DFT results

SiC (P63mc), single Shockley stacking fault (1,3) on (0001), 4H polytype, Zhdanov numbers counted towards the Si face, repeated every 50 Å by r²SCAN (remark: not checked against measurements) => theoretical E_g without the fault 2.607 eV
ZnTe (zinc telluride) (F-43m), (111) ESF, periodic images 57 Å apart by HSE06 on r2SCAN geometries => theoretical E_g without the fault 2.238 eV